DFT results

Ge2SbGaTe2Se3 (P3m1) by MACE-MPA-0 (machine-learned potential) (remark: doubtful: it includes the strain energy of another functional's geometry) => energy of mixing from Ge2SbGaTe5 and Ge2SbGaSe5 in the P3m1 structure 15.62 meV/atom